compound, symmetry, case, theory, calculated band gap [eV]
trigonal Mg2YAs2, P-3m1, "(0001) facet, 13.7 Å film", HSE06 hybrid DFT, 0.0
Ti4GaAlN2, P-6m2, -, DFT-LDA, 0.0
D03 Ta3W, Fm-3m, "(110) facet, 6.9 Å film", HSE12, 0.0
tetragonal ScRhPtIn, I-4m2, -, DFT (PBEsol), 0.0